Crystal  Functional  Remark  E_ads (negative if bound) [eV]
HBr adsorbed on Mo(321)  RPBE//rev-vdW-DF2  the same calculation in rev-vdW-DF2 missed its lab check  -0.11